Formula & Symmetry & System & Theory & Remark & Result \\
\hline
La$_2$Co$_3$PtAs$_4$ & #115 & neutral V$_{Co}$ defect (4-fold site), 30-atom host supercell & PBEsol+DMFT & - & maximum dynamically screened moment of a d shell in the paramagnetic state 0.762 μ_B; maximum equal-time d-shell moment 1.536 μ_B \\
Ca3VN3 & Cmcm & Pb substituting for V, 1 in 4 & PBEsol+DMFT & - & maximum dynamically screened moment of a d shell in the paramagnetic state 0.424 μ_B; maximum equal-time d-shell moment 1.630 μ_B \\
Ti$_2$FeCoSb$_2$ & #160 & - & PBEsol+DMFT & - & maximum dynamically screened moment of a d shell in the paramagnetic state 0.929 μ_B; maximum equal-time d-shell moment 1.851 μ_B \\
Mg$_{14}$MnBi & #187 & - & PBEsol+DMFT & - & maximum dynamically screened moment of a d shell in the paramagnetic state 3.441 μ_B; maximum equal-time d-shell moment 3.549 μ_B \\
rock-salt CrN & Fm-3m & (001) surface, 6.1 Å film & PBEsol+DMFT & not the ground state & maximum dynamically screened moment of a d shell in the paramagnetic state 2.852 μ_B; maximum equal-time d-shell moment 3.086 μ_B \\
Ni$_6$In$_2$N & #225 & - & PBEsol+DMFT & - & maximum dynamically screened moment of a d shell in the paramagnetic state 0.070 μ_B; maximum equal-time d-shell moment 1.024 μ_B; mass enhancement factor 1.463 \\
H$_2$MnOCl$_2$ & #62 & (100) face, thickness t = 13.3 Å & PBEsol+DMFT & - & maximum dynamically screened moment of a d shell in the paramagnetic state 4.881 μ_B; maximum equal-time d-shell moment 4.893 μ_B \\
CaNi$_2$Al$_2$ & #69 & - & PBEsol+DMFT & - & maximum dynamically screened moment of a d shell in the paramagnetic state 0.042 μ_B; maximum equal-time d-shell moment 0.939 μ_B; mass enhancement factor 1.134 \\
ZrTiNbN$_3$ & #15 & (010) face, thickness t = 4.7 Å & PBEsol+DMFT & - & maximum dynamically screened moment of a d shell in the paramagnetic state 0.099 μ_B; maximum equal-time d-shell moment 1.560 μ_B; mass enhancement factor 1.086 \\
TaCrAlC & #187 & - & PBEsol+DMFT & - & maximum dynamically screened moment of a d shell in the paramagnetic state 0.490 μ_B; maximum equal-time d-shell moment 1.989 μ_B \\
niobium monoxide (NbO) & #221 & Li$_{Nb}$ defect, 8.33% Li substitution & PBEsol+DMFT & - & maximum dynamically screened moment of a d shell in the paramagnetic state 0.126 μ_B; maximum equal-time d-shell moment 1.578 μ_B \\
FeNi5 & Cmmm & (010) surface, 5.2 Å film & PBEsol+DMFT & - & maximum dynamically screened moment of a d shell in the paramagnetic state 2.417 μ_B; maximum equal-time d-shell moment 2.669 μ_B \\